Calculated properties

* 4H-SiC (P63mc), As on Si's site next to F on C's site, 4H polytype, charge +1, spin 1/2, on the hexagonal site of Si and the quasi-cubic site of C, about C1 symmetry, nucleus: Si with 4 C at 1.88 to 1.90 Å, 2.96 Å from the atom with the most spin: DD-PBE0 on HSE06 geometries (remark: the isotropic part lacks core polarization) isotropic ²⁹Si hyperfine parameter A_iso -26.3 MHz, ²⁹Si dipolar hyperfine coupling T (A∥ = a_iso + 2T) -1.89 MHz
* diamond cubic Si (Fd-3m), Al on Si's site next to Se on Si's site, charge 0, spin 1/2, about C3v symmetry, nucleus: Si with 4 Si at 2.36 Å, 3.7 Å from the atom with the most spin, mean of 6 alike: DD-PBE0 on HSE06 geometries (remark: probably depends on the cell's size; the isotropic part lacks core polarization) isotropic ²⁹Si hyperfine parameter A_iso -15.5 MHz, ²⁹Si dipolar hyperfine coupling T (A∥ = a_iso + 2T) -0.78 MHz